Computed values

compound  system  theory  ∠(C–Cr–N)_max [deg]
gaseous Cr(CO)5(NCMe)  name: (acetonitrile)pentacarbonylchromium  ωB97X-D3(BJ)  180